Compound; Symmetry; Case; Theory; Remark; Result
ordered SnS1.5Te0.5; C2/m; isolated sheet, 1 layer; HSE03; -; calculated band-gap energy 1.14 eV
LiAuP2; Cc; Li_P^0 (5-fold site), 32-atom cell, from the pure elements; r2SCAN; doubtful: it includes the strain energy of another functional's geometry; E_form 1.32 eV
Fe3Ga2; R-3m; -; BLYP; -; "density of states within about 0.2 eV of the Fermi energy 0.608 states/eV per atom; spin polarisation in the vicinity of the Fermi level -35.03 %; maximum site-projected spin moment 2.241 μB"
Ca2PdAl3(10-10) slab; P6_3/mmc; 9.7 Å film; r2SCAN; -; surface energy per unit area 0.90 J m-2
CuFeSb(100) slab; P4/nmm; 5.8 Å film; PBEsol; -; workfunction 4.51 eV
PtPdF5; C2/c; Cu_i^0, 28-atom cell; HSEsol; -; "M_tot per cell 1 μB; maximum site-projected spin moment 1.522 μB"
BaPbTiSnO6; Pmmm; -; PBEsol; doubtful: the cell and its end members may not have kept one structure; energy relative to the composition-weighted average of Ba2TiSnO6 and Pb2TiSnO6 in their P4/mmm forms 1.066 meV/atom
SnPtO4; I41md; (110) surface, 11.6 Å film; r2SCAN; -; surface energy per unit area 1.76 J m-2